HSE06 gives C substituting for O (next to 1 Sn) in Ruddlesden-Popper Ba2SnO4 [I4/mmm] (1 in 20) a unit cell dimension a of 4.171 Å, a cell parameter along the c axis of 13.36 Å, a d_avg (doped site to nearest atom) of 2.177 Å and a relative variation of the volume per atom of 1.656 %.